Relaxed structures from a DFT study of interstitial C next to interstitial H in C (Fd-3m)

They can include metastable forms, forms that only their symmetry keeps from distorting, and reference structures, such as a clean host or a free molecule. Many lattices were held, and may come from another functional. Learned potentials proposed many of the starting structures, and made any amorphous part.

A supercell with the defect (97 C and 1 H atoms, net moment 1 μB), relaxed in r2SCAN:
98
Lattice="-7.1196 3.5598 3.5598 -7.1196 -5.3397 1.7799 0 1.7799 8.8994" pbc="T T T"
C -4.02 -2.225 1.345
C -2.237 -0.498 1.353
C -4.906 -3.118 2.233
C -3.125 -1.355 2.239
C -4.858 0.471 2.219
C -1.325 0.372 2.267
C -5.79 -2.216 3.104
C -7.543 -0.39 3.131
C -3.995 -0.443 3.111
C -5.756 1.338 3.11
C -2.201 1.34 3.099
C -7.515 -4.195 3.153
C -10.197 -3.077 3.981
C -6.701 -3.125 3.977
C -4.897 -1.336 4.006
C -3.106 0.448 3.991
C -6.659 0.466 4.012
C -8.455 2.201 4.01
C -4.867 2.213 4.001
C -8.456 -1.237 4.066
C -11.113 -2.214 4.891
C -7.576 -2.215 4.885
C -4.004 -2.225 4.897
C -9.344 -0.395 4.936
C -5.78 -0.444 4.893
C -2.22 -0.443 4.873
C -7.555 1.335 4.906
C -3.99 1.325 4.881
C -5.744 3.073 4.893
C -8.453 -3.11 5.778
C -13.745 -1.422 5.795
C -10.234 -1.324 5.793
C -6.678 -1.336 5.78
C -3.128 -1.313 5.774
C -4.895 0.446 5.779
C -1.337 0.427 5.757
C -8.458 0.463 5.81
C -6.667 2.212 5.792
C -3.112 2.21 5.773
C -2.226 1.28 6.63
C -7.562 -4.001 6.669
C -9.343 -2.226 6.672
C -5.795 -2.221 6.678
C -11.125 -0.447 6.683
C -7.566 -0.446 6.677
C -4.021 -0.443 6.668
C -9.342 1.335 6.691
C -5.783 1.327 6.671
C -7.56 3.09 6.694
C -6.681 -3.111 7.572
C -12.011 -1.346 7.565
C -8.457 -1.34 7.567
C -4.936 -1.308 7.57
C -10.236 0.439 7.577
C -3.132 0.424 7.553
C -6.685 0.451 7.561
C -8.454 2.232 7.558
C -4.903 2.213 7.564
C -6.674 4.008 7.564
C -11.124 -2.242 8.449
C -12.908 -0.444 8.446
C -7.557 1.384 8.416
C -5.774 3.127 8.45
C -7.587 -2.234 8.472
C -9.323 -0.446 8.451
C -5.819 -0.441 8.462
C -4.045 1.284 8.452
C -8.466 -3.229 9.288
C -12.019 0.445 9.345
C -4.922 0.432 9.347
C -8.418 0.551 9.285
C -3.168 2.121 9.336
C -6.661 2.248 9.333
C -10.229 -1.388 9.35
C -6.711 -1.318 9.38
C -9.391 -2.495 10.181
C -7.482 -0.216 10.199
C -9.355 1.403 10.222
C -5.743 1.385 10.233
C -7.553 3.12 10.221
C -3.971 3.129 10.215
C -5.801 -2.23 10.258
H -9.293 -0.608 10.301
C -11.13 -0.437 10.253
C -8.579 -0.674 11.013
C -8.457 -1.977 11.112
C -12.007 -1.326 11.125
C -6.616 0.54 11.126
C -8.453 2.253 11.123
C -6.659 3.987 11.117
C -10.306 0.563 11.163
C -12.901 -0.44 12.018
C -11.179 1.396 12.026
C -9.351 3.117 12.016
C -7.544 4.837 12.001
C -9.386 -0.203 12.101
C -12.031 0.46 12.91
C -10.254 2.248 12.919

A supercell with the defect (97 C and 1 H atoms, net moment 1 μB), relaxed in HSE06:
98
Lattice="-7.1196 3.5598 3.5598 -7.1196 -5.3397 1.7799 0 1.7799 8.8994" pbc="T T T"
C -4.02 -2.225 1.345
C -2.237 -0.496 1.352
C -4.906 -3.118 2.233
C -3.125 -1.355 2.239
C -4.858 0.471 2.219
C -1.326 0.372 2.267
C -5.79 -2.216 3.105
C -7.544 -0.391 3.131
C -3.995 -0.443 3.112
C -5.756 1.338 3.111
C -2.202 1.34 3.099
C -7.513 -4.195 3.155
C -10.197 -3.077 3.982
C -6.701 -3.126 3.977
C -4.897 -1.336 4.006
C -3.106 0.448 3.991
C -6.659 0.466 4.012
C -8.455 2.202 4.01
C -4.867 2.213 4.001
C -8.455 -1.237 4.066
C -11.113 -2.214 4.891
C -7.575 -2.215 4.886
C -4.004 -2.225 4.897
C -9.344 -0.395 4.936
C -5.781 -0.444 4.893
C -2.22 -0.443 4.874
C -7.556 1.335 4.906
C -3.99 1.325 4.881
C -5.745 3.073 4.893
C -8.452 -3.11 5.779
C -13.745 -1.422 5.794
C -10.234 -1.324 5.793
C -6.678 -1.336 5.781
C -3.127 -1.313 5.774
C -4.895 0.445 5.779
C -1.336 0.427 5.757
C -8.458 0.463 5.81
C -6.666 2.213 5.791
C -3.112 2.21 5.772
C -2.226 1.28 6.63
C -7.562 -4.001 6.669
C -9.343 -2.226 6.672
C -5.794 -2.221 6.678
C -11.125 -0.447 6.683
C -7.566 -0.446 6.677
C -4.021 -0.443 6.668
C -9.343 1.335 6.691
C -5.783 1.327 6.671
C -7.56 3.09 6.694
C -6.681 -3.111 7.572
C -12.011 -1.346 7.564
C -8.456 -1.34 7.567
C -4.935 -1.308 7.57
C -10.235 0.439 7.577
C -3.132 0.424 7.553
C -6.685 0.451 7.561
C -8.454 2.232 7.558
C -4.903 2.213 7.564
C -6.674 4.008 7.564
C -11.125 -2.243 8.448
C -12.908 -0.444 8.446
C -7.556 1.384 8.417
C -5.774 3.127 8.45
C -7.587 -2.234 8.471
C -9.323 -0.446 8.452
C -5.819 -0.441 8.462
C -4.046 1.284 8.451
C -8.465 -3.228 9.288
C -10.23 -1.39 9.349
C -12.019 0.445 9.345
C -4.921 0.432 9.347
C -8.419 0.55 9.286
C -3.169 2.122 9.337
C -6.661 2.248 9.333
C -6.71 -1.318 9.38
C -9.394 -2.492 10.178
C -7.48 -0.217 10.197
C -9.355 1.4 10.223
C -5.743 1.385 10.233
C -7.553 3.12 10.221
C -3.971 3.129 10.215
C -5.801 -2.23 10.258
H -9.295 -0.602 10.299
C -11.129 -0.437 10.252
C -8.579 -0.672 11.013
C -8.458 -1.977 11.112
C -12.007 -1.327 11.125
C -6.615 0.54 11.127
C -8.453 2.252 11.123
C -6.659 3.988 11.117
C -10.304 0.562 11.162
C -12.901 -0.441 12.017
C -11.179 1.396 12.026
C -9.351 3.117 12.016
C -7.546 4.839 12.001
C -9.387 -0.204 12.102
C -12.03 0.46 12.91
C -10.253 2.248 12.919

A supercell with the defect (97 C and 1 H atoms, net moment 1 μB), relaxed in PBEsol:
98
Lattice="-7.1196 3.5598 3.5598 -7.1196 -5.3397 1.7799 0 1.7799 8.8994" pbc="T T T"
C -4.021 -2.225 1.346
C -2.237 -0.496 1.353
C -4.906 -3.119 2.234
C -3.125 -1.355 2.239
C -4.857 0.471 2.219
C -1.327 0.373 2.267
C -5.79 -2.216 3.105
C -7.543 -0.391 3.131
C -3.995 -0.443 3.112
C -5.756 1.338 3.111
C -2.202 1.34 3.099
C -7.511 -4.193 3.156
C -10.197 -3.078 3.982
C -6.701 -3.125 3.977
C -4.897 -1.336 4.006
C -3.106 0.448 3.991
C -6.659 0.466 4.012
C -8.455 2.202 4.01
C -4.866 2.212 4.001
C -8.454 -1.236 4.068
C -11.113 -2.214 4.891
C -7.575 -2.215 4.885
C -4.004 -2.225 4.897
C -9.345 -0.394 4.937
C -5.78 -0.444 4.893
C -2.22 -0.444 4.873
C -7.555 1.335 4.906
C -3.99 1.325 4.881
C -5.744 3.072 4.894
C -8.452 -3.11 5.779
C -13.744 -1.422 5.793
C -10.234 -1.324 5.793
C -6.678 -1.336 5.78
C -3.128 -1.313 5.774
C -4.895 0.446 5.779
C -1.336 0.426 5.756
C -8.458 0.464 5.811
C -6.666 2.213 5.792
C -3.112 2.209 5.773
C -2.227 1.279 6.629
C -7.562 -4.001 6.669
C -9.343 -2.226 6.672
C -5.795 -2.221 6.678
C -11.125 -0.447 6.683
C -7.566 -0.446 6.677
C -4.021 -0.443 6.668
C -9.343 1.335 6.692
C -5.783 1.326 6.671
C -7.559 3.09 6.694
C -6.681 -3.111 7.572
C -12.011 -1.346 7.565
C -8.456 -1.341 7.567
C -4.937 -1.308 7.57
C -10.236 0.439 7.577
C -3.132 0.424 7.553
C -6.685 0.451 7.561
C -8.455 2.232 7.558
C -4.903 2.213 7.564
C -6.673 4.008 7.564
C -11.125 -2.243 8.448
C -12.907 -0.444 8.446
C -7.555 1.384 8.416
C -5.773 3.127 8.45
C -7.587 -2.234 8.472
C -9.323 -0.446 8.452
C -5.819 -0.441 8.462
C -4.046 1.283 8.451
C -8.464 -3.228 9.287
C -12.019 0.445 9.345
C -4.922 0.431 9.347
C -8.42 0.55 9.285
C -3.17 2.122 9.339
C -6.661 2.248 9.333
C -10.229 -1.388 9.35
C -6.711 -1.319 9.38
C -9.395 -2.492 10.177
C -7.477 -0.218 10.195
C -9.355 1.4 10.222
C -5.742 1.386 10.233
C -7.553 3.119 10.221
C -3.97 3.129 10.215
C -5.801 -2.23 10.257
H -9.304 -0.601 10.291
C -11.13 -0.437 10.252
C -8.577 -0.67 11.015
C -8.457 -1.979 11.112
C -12.007 -1.327 11.125
C -6.614 0.541 11.128
C -8.453 2.252 11.123
C -6.659 3.987 11.117
C -10.306 0.563 11.161
C -12.901 -0.441 12.017
C -11.18 1.397 12.027
C -9.351 3.117 12.016
C -7.545 4.838 12.001
C -9.39 -0.204 12.106
C -12.03 0.46 12.91
C -10.253 2.248 12.919

A supercell with the defect (97 C and 1 H atoms, net moment 1 μB), relaxed in RPBE:
98
Lattice="-7.1196 3.5598 3.5598 -7.1196 -5.3397 1.7799 0 1.7799 8.8994" pbc="T T T"
C -4.021 -2.225 1.346
C -2.237 -0.496 1.353
C -4.906 -3.118 2.234
C -3.125 -1.355 2.239
C -4.858 0.471 2.219
C -1.327 0.373 2.268
C -5.79 -2.216 3.105
C -7.543 -0.391 3.131
C -3.995 -0.443 3.112
C -5.756 1.338 3.111
C -2.202 1.34 3.099
C -7.511 -4.193 3.157
C -10.197 -3.078 3.982
C -6.701 -3.125 3.977
C -4.897 -1.336 4.006
C -3.106 0.448 3.991
C -6.659 0.466 4.012
C -8.455 2.202 4.01
C -4.866 2.212 4.001
C -8.454 -1.237 4.068
C -11.113 -2.214 4.891
C -7.575 -2.215 4.886
C -4.005 -2.225 4.897
C -9.345 -0.394 4.937
C -5.78 -0.444 4.893
C -2.221 -0.443 4.873
C -7.555 1.335 4.906
C -3.99 1.325 4.881
C -5.744 3.072 4.894
C -8.452 -3.11 5.778
C -13.744 -1.422 5.794
C -10.234 -1.324 5.793
C -6.678 -1.336 5.781
C -3.128 -1.313 5.774
C -4.895 0.446 5.779
C -1.336 0.426 5.756
C -8.458 0.463 5.811
C -6.666 2.213 5.792
C -3.112 2.21 5.773
C -2.227 1.279 6.629
C -7.562 -4.001 6.669
C -9.343 -2.226 6.672
C -5.795 -2.221 6.678
C -11.125 -0.447 6.683
C -7.566 -0.446 6.677
C -4.021 -0.443 6.668
C -9.343 1.335 6.692
C -5.783 1.327 6.671
C -7.559 3.09 6.695
C -6.681 -3.111 7.572
C -12.011 -1.346 7.565
C -8.456 -1.341 7.567
C -4.936 -1.308 7.569
C -10.236 0.439 7.577
C -3.132 0.424 7.553
C -6.685 0.451 7.561
C -8.455 2.232 7.558
C -4.903 2.213 7.564
C -6.673 4.008 7.564
C -11.125 -2.243 8.448
C -12.907 -0.444 8.446
C -7.555 1.384 8.416
C -5.773 3.127 8.45
C -7.587 -2.234 8.472
C -9.323 -0.446 8.451
C -5.819 -0.441 8.462
C -4.046 1.283 8.451
C -8.464 -3.228 9.287
C -10.229 -1.388 9.35
C -12.019 0.445 9.345
C -4.922 0.432 9.347
C -8.42 0.55 9.285
C -3.17 2.122 9.338
C -6.661 2.248 9.333
C -6.711 -1.319 9.38
C -9.396 -2.492 10.177
C -7.477 -0.218 10.195
C -9.355 1.401 10.222
C -5.743 1.385 10.233
C -7.553 3.119 10.221
C -3.97 3.129 10.216
C -5.801 -2.23 10.257
H -9.301 -0.601 10.294
C -11.13 -0.437 10.252
C -8.579 -0.67 11.013
C -8.456 -1.979 11.112
C -12.007 -1.327 11.125
C -6.614 0.54 11.128
C -8.453 2.252 11.123
C -6.659 3.987 11.117
C -10.306 0.562 11.161
C -12.901 -0.441 12.017
C -11.18 1.397 12.027
C -9.351 3.117 12.016
C -7.545 4.839 12.001
C -9.39 -0.204 12.105
C -12.03 0.46 12.91
C -10.253 2.248 12.919
